Calculated properties

Ag3BiS2Se2 (space group P1, No. 1) by HSE06 → calculated band gap 0.00 eV
TiCu2Ni3 (space group Imm2) by r2SCAN+rVV10 → average volume per atom 11.7 Å^3/atom
double perovskite Cs2AgAuCl6 (space group I4/mmm, No. 139) by r2SCAN → calculated Eg (direct) 0.729 eV
HfTa (space group Pm-3m, No. 221) by HSE06 → average volume per atom 20.1 Å^3/atom
Ta4CuTe4Se4 (space group I-4m2, No. 119), neutral interstitial Cu, 26-atom supercell, elemental reference states by r2SCAN+D3(BJ)-ATM+SOC (remark: doubtful: it includes the strain energy of another functional's geometry) → E_form 0.21 eV
InGa2As2Sb (space group I-4m2, No. 119) by SevenNet-l3i5 (machine-learned potential) → B0 46 GPa
ScFe5Ga7 (space group Imm2, No. 44), neutral antisite Fe on the Ga sublattice (next to 4 Fe, 9 Ga and 1 Sc), 26-atom supercell, elemental reference states by HSE06 (remark: doubtful: it includes the strain energy of another functional's geometry) → E_form 0.30 eV
Ag2CdSnTeS2Se (space group Cm, No. 8) by LDA → average volume per atom 25.9 Å^3/atom
Mn2Fe5Co (space group R3m) by r2SCAN → B0 312 GPa
Ni8N (space group Fm-3m), Fe substituting for Ni (13-fold site), 1 in 32 by PBEsol → substitutional energy -0.34 eV
Ba2AuS2Cl (space group C2/m, No. 12) by PBEsol (remark: doubtful: the cells may differ in a second way, such as a distortion that only some of them made, so their differences needn't come from the stated change) → mass density 4.856 g/cm3, average distance d_avg from Cl to the 12 nearest atoms 3.484 Å
BaCaSn (space group Pnma, No. 62) by r2SCAN+SOC (remark: doubtful: it includes the strain energy of another functional's geometry) → formation energy per atom -0.83 eV/atom
ScCrAs2 (11-20) (space group R-3m, No. 166), d_slab = 5.6 Å by PBEsol → magnetization M 0.74 μB/atom
Rh2NiAl3 (101) (space group P4/mmm, No. 123), d_slab = 11.2 Å by OFR2 → E_vac − EF 3.94 eV
Au2Cu3InSn6 (space group Cm, No. 8), neutral vacancy on the Sn sublattice (next to 4 Au and 2 Cu), 36-atom supercell by HSEsol → electronic density of states near the Fermi level (within about 0.4 eV) 0.304 states/eV per atom
MgNbRuAl (space group F-43m), neutral Ru-on-Al antisite, 32-atom cell, from the pure elements by MACE-MPA-0 (machine-learned potential) → E_form 2.07 eV
CaPbTi2O6 (space group Amm2, No. 38), neutral vacancy on the Ti sublattice, 30-atom supercell, elemental reference states by SevenNet-0 (machine-learned potential) → E_form 13.06 eV
TaMnGa2 (space group P4/mmm, No. 123), neutral antisite Mn on the Ga sublattice, 32-atom supercell by PBEsol (remark: doubtful) → total magnetic moment per cell 21.21 μ_B
CdGePAs (space group I2_12_12_1, No. 24) by PBEsol → G_VRH 32.66 GPa, VRH Young's modulus 84.24 GPa, Poisson's ratio from the Hill-averaged bulk and shear moduli 0.290, longitudinal wave speed cL in a polycrystal 4.630 km s⁻¹, transverse acoustic velocity vT in polycrystalline form 2.520 km s⁻¹, Debye characteristic temperature from elastic data 292.2 K
Mg3La3Ir2Au (space group P31m, No. 157), neutral vacancy on the La sublattice, 27-atom supercell by PBEsol → average nearest-neighbor outward relaxation at the defect site -0.090 Å, largest atomic shift in the host crystal 0.649 Å
BaNbRhO6 (space group P312), (11-20) surface, 10.5 Å film by r2SCAN → maximum site-projected spin moment 0.569 μ_B
Sr2CN2F2 (space group P-3m1, No. 164) by r2SCAN → average volume per atom 16.8 Å^3/atom
VMoMn4 (space group F-43m, No. 216), Ti at the Mn position, substitution level 1/16 by PET-OMat-S (machine-learned potential) → substitutional energy 0.31 eV
Fe4Pd2Pt3 (space group Fmm2, No. 42) by PBEsol → average volume per atom 13.5 Å^3/atom
Cs2Rb2AgAuP2 (space group C2, No. 5) by PBEsol → CBM effective mass 0.43 m0
TiNi5Si (space group P4/mmm, No. 123), Fe at the Ni position (12-fold site), substitution level 1/20 by MS-B86bl (remark: doubtful: it includes the strain energy of another functional's geometry) → substitutional energy 0.72 eV
Ge3SeS2 (space group Ima2, No. 46) by PET-MAD-S 1.6 (machine-learned potential) (remark: doubtful: it includes the strain energy of another functional's geometry) → excess enthalpy over a mechanical mixture of Amm2 GeS and Amm2 GeSe 2.247 meV per atom
Sb2AsS2 (space group C2/m, No. 12), two-dimensional crystal, 2L by SCAN+rVV10 → calculated band gap 0.88 eV
ScPtCu (100) (space group I4mm, No. 107), d_slab = 8.4 Å by HSEsol (remark: doubtful: it includes the strain energy of another functional's geometry) → surface formation energy 1.86 J m-2
TiTe4 (space group P4/mcc, No. 124) by HSE06 (remark: doubtful: it includes the strain energy of another functional's geometry) → formation energy per atom -0.48 eV/atom
RuCoGaGe (space group F-43m, No. 216), Si at the Ga position, substitution level 1/8 by AM05 (remark: doubtful: it includes the strain energy of another functional's geometry) → substitutional energy -0.35 eV
ScRh3C (space group Pm-3m, No. 221), neutral O interstitial, 35-atom supercell by PBEsol → calculated HOMO-LUMO gap 0.000 eV